Within DFT (PBEsol), a hafnium mononitride(10-12) slab (P63/mmc, hexagonal) is found to have a γ_surf of 2.36 J m-2. Within hybrid DFT (HSE06), Hf2Au3NaO6 (C2/m, monoclinic) is found to have a computed minimum direct energy gap of 2.99 eV. Within DFT (r2SCAN), Sn2Rb2O3 (I213, cubic) is found to have a shear modulus of elasticity of 16 GPa and an E-modulus of 40 GPa. a Sc3B5C(0001) slab (P-62m, hexagonal) was studied in DFT (r2SCAN), where its γ_surf equals 3.10 J m-2. The (111) surface of Th3As4 (P4/nmm) was studied in DFT (r2SCAN), where its γ_surf equals 0.87 J m-2. InZnNS (Pmn21, orthorhombic) was studied in hybrid DFT (HSE06), where its minimum vertical separation between the two lowest conduction bands near the CBM (HSE06, up to 5 eV) equals 2.34 eV. Within r2SCAN+rVV10, AgSi2P3 (Cc, monoclinic) (temperature: 300) is found to have an isotropic average of the lattice thermal conductivity tensor at 300 K without isotopic disorder (phonon Boltzmann equation, r2SCAN meta-GGA) of 9.42 W m⁻¹ K⁻¹, a four-phonon scattering fraction for heat-carrying modes at 300 K from the Boltzmann transport equation with r2SCAN of 9.6 % and a phonon mean free path at 50% cumulative lattice thermal conductivity at 300 K (BTE, r2SCAN) of 317.8 nm. a FeMn4Ge3(0001) slab (P-31m, trigonal) was studied in DFT (r2SCAN), where its work function φ equals 4.14 eV. Within DFT (r2SCAN), AlTi7N8 (P4/mmm) is found to have a ΔR between polarizations at 800 nm of 0 points. Within hybrid DFT (HSE06), Zn2GeSe4 (I-42m, tetragonal) is found to have a computed energy band gap of 2.53 eV. Within PBEsol, with HSE06's band energies, LiAl3GeSb2 (P3m1) (carriers: holes) is found to have a hole mobility along the highest-mobility axis (full matrix elements) of 750 cm²/(V s), a μp in the basal plane of a uniaxial (tetragonal, trigonal or hexagonal) crystal of 750 cm²/(V s), a c-axis hole mobility (tetragonal, trigonal or hexagonal crystal) of 360 cm²/(V s), a p-type weighted mobility of 140 cm²/(V s), a hole momentum relaxation time of 120 fs and an absolute value of the Seebeck coefficient S at p = 10¹⁸ cm⁻³ (p-type, same model) of 340 uV/K. TeSe2 (R-3, rhombohedral) was studied in DFT (r2SCAN), where its enthalpy of formation equals 0.01 eV atom⁻¹.